Computed values

Calculations on a neutral Ga-on-As antisite defect (site 1 of 6) in AlGa6As6Sb (R3m) (42-atom supercell) with HSE06 hybrid DFT yield a calculated energy separation between the highest filled and lowest empty states of 0.000 eV.

With PBE0-1/3, we obtain for a neutral La-site vacancy in LaSeCl (Pnma) (24-atom supercell) a calculated energy separation between the highest filled and lowest empty states of 1.954 eV, a total spin magnetic moment of the cell of 1 Bohr magnetons and a maximum spin magnetic moment on a single atom of 0.194 Bohr magnetons.